1. Fe(110)/Sc2O3(110): r2SCAN+rVV10 with HSE06 band edges electron barrier 1.98 eV